{"formula": "KBiSTe", "sg": "R3m", "case": "R3m order with 50% unlike pairs", "xc": "DFT-PBEsol", "energy relative to the R3m order with 33% unlike pairs [meV/atom]": 23.26}